Computed values

Task: estimate the r2SCAN+rVV10 result for a wurtzite Al0.67Sc0.33N(0001) film sandwiched between Ti-terminated TiN(111) electrodes under short-circuit conditions (8 cation planes thick, ordered alloy with zigzag chains of the rarer cation, rock-salt TiN strained to fit the film, abrupt single-domain model, with Ta in place of the metal of the electrode's first plane at its top interface, polarized away from the top interface, planes counted from the interface that the polarization points away from) (remark: not checked against measurements; the electrode is strained by up to 5.6%; an electrode reconstructed).
Answer: average cation Bader charge in cation layer 1 2.16 e, average cation Bader charge in cation layer 2 2.23 e, average cation Bader charge in cation layer 3 2.23 e, average cation Bader charge in cation layer 4 2.23 e, average cation Bader charge in cation layer 5 2.23 e and average cation Bader charge in cation layer 6 2.23 e

Q: What does r2SCAN+rVV10 give for the W(110)/w-AlN(0001)/W(110) capacitor in short circuit (8 cation planes thick, bcc W strained to fit the film, abrupt single-domain model, polarized from bottom to top, with one N vacancy in the outermost layer at the top interface, one per 42 Å², neutral cell, planes counted from the interface that the polarization points away from) (remark: not checked against measurements)?
A: The average cation Bader charge in cation layer 1 is 2.39 e, the average cation Bader charge in cation layer 2 is 2.40 e, the average cation Bader charge in cation layer 3 is 2.40 e, the average cation Bader charge in cation layer 4 is 2.40 e, the average cation Bader charge in cation layer 5 is 2.40 e and the average cation Bader charge in cation layer 6 is 2.40 e.